DFT results

As measured, ZnGeN2 (Pna21) has a band gap of 3.3 eV (approximate value).
Task: estimate the PBE0@PBE result for rhombohedral zinc germanium dinitride (R-3m, No. 166).
Answer: calculated direct band gap 2.576 eV